| crystal | system | method | mean oxygen-copper bond length to the surface before the kick [Å] | pre-kick Bader charge of the kicked O [e] | average Bader charge on the bonded Cu neighbours prior to recoil [e] |
|---|---|---|---|---|---|
| clean Cu(111) surface after addition of 4.6 O/nm² | recoil ejection of O from the surface, kick along the outward normal to the O atom, which has 3 O-Cu bonds to the surface and is outermost, 0.66 nm² cell at 0 K | r²SCAN | 1.86 | -0.94 | 0.26 |